1. diffusion of the pair of substitutional Cu and a vacancy on Ti sites along the Σ17 (410)[001] symmetric tilt grain boundary in rock-salt TiN: r2SCAN meta-GGA (remark: not checked against measurements) segregation energy relative to the same defect in bulk TiN (negative = favourable) -1.52 eV